Computed values

formula	space group	system	method	result
Nb$_4$MnRuIr$_6$	C2/m	-	DFT (r2SCAN)	average DOS within approximately ±0.4 eV of the Fermi level 0.552 states/eV per atom; spin polarization near E$_F$ -18.76 %; maximum site-projected spin moment 3.272 μB; ΔH$_{mix}$ relative to Nb$_2$RuIr$_3$ (Cmmm) and Nb$_2$MnIr$_3$ (Cmmm) 1.118 meV/atom
C54 titanium disilicide	-	substitutional Cd on the Si site (CdSi), doped with 25% cadmium	rSCAN	average DOS within approximately ±0.4 eV of the Fermi level 0.700 states/eV per atom